{"formula": "(001)-oriented intermetallic Ba₂Pb surface", "sg": "Pnma, orthorhombic", "case": "5.3-Å-thick slab", "xc": "HSE06", "calculated band gap [eV]": 0.00}
{"formula": "intermetallic NbVMn₂", "sg": "P4/mmm, tetragonal", "xc": "r2SCAN", "remark": "without LO-TO splitting", "top optical phonon [cm-1]": 358}
{"formula": "intermetallic SrAu₂Cu", "sg": "R3̄m, rhombohedral", "xc": "PET-OMat-S (machine-learned potential)", "volume [Å³/atom]": 23.2}
{"formula": "Y2PdAs2", "sg": "P63mc", "case": "(11-20) surface, 4.2 Å film", "xc": "HSE06", "remark": "doubtful: this k-mesh is coarse for a metal", "ionization energy [eV]": 4.61}
{"formula": "(110)-oriented intermetallic Ta₄NbW surface", "sg": "P4/mmm, tetragonal", "case": "6.9-Å-thick slab", "xc": "HISS+SOC", "calculated band gap [eV]": 0.00}
{"formula": "TiWNi₂Si₂ (titanium tungsten nickel silicide)", "sg": "P2₁/m, monoclinic", "case": "Cu_Ni (site 2 of 2), 1 out of 8", "xc": "optB86b-vdW", "remark": "doubtful: it includes the strain energy of another functional's geometry", "substitution energy [eV]": 0.98}
{"formula": "Cs₂NiCl₅ (cesium nickel chloride)", "sg": "I4mm, tetragonal", "xc": "r²SCAN+rVV10", "hole mass (harmonic mean over directions) [m_e]": 1.663, "largest spin moment on one atom [μB]": 0.851}
{"formula": "Nb2CSTe", "sg": "P3m1", "xc": "HSE06+D3(BJ)", "calculated gap between filled and empty levels [eV]": 0.000}
{"formula": "(112̄0)-oriented In₄CdSb₄S surface", "sg": "R3m, rhombohedral", "case": "6.8-Å-thick slab", "xc": "r²SCAN+D3(BJ)-ATM", "surface energy [J/m2]": 0.51}
{"formula": "MgCdZnS₃ (magnesium cadmium zinc sulfide)", "sg": "Cm, monoclinic", "case": "Mg_Cd×, 36-atom supercell, referenced to the pure elements", "xc": "PBEsol", "defect formation energy [eV]": -1.54}
{"formula": "In2AlBSb4", "sg": "Pmm2", "xc": "rev-vdW-DF2", "calculated gap between filled and empty levels [eV]": 0.000}
{"formula": "Zr6ZnSb2", "sg": "P-62m", "xc": "HSE06", "remark": "doubtful: it includes the strain energy of another functional's geometry", "energy of formation [eV/atom]": -0.64}